According to rev-vdW-DF2, an adlayer of C2H4 on Rh(100) (1.16 nm² cell) (remark: at best metastable in rev-vdW-DF2; a forced packing, past saturation) has a mean adsorption energy per adsorbate (negative if bound) (7.7 per nm²) of -0.44 eV.
At the r²SCAN+rVV10//rev-vdW-DF2 level, CH₃ on Ir(100) (1.19 nm² cell) shows a mean adsorption energy per adsorbate (negative if bound) (0.8 per nm²) of -2.32 eV, a mean adsorption energy per adsorbate (negative if bound) (3.4 per nm²) of -2.35 eV, a mean adsorption energy per adsorbate (negative if bound) (5.0 per nm²) of -2.35 eV, a mean adsorption energy per adsorbate (negative if bound) (6.7 per nm²) of -2.36 eV, a mean adsorption energy per adsorbate (negative if bound) (8.4 per nm²) of -2.23 eV and a mean adsorption energy per adsorbate (negative if bound) (10.1 per nm²) of -2.11 eV.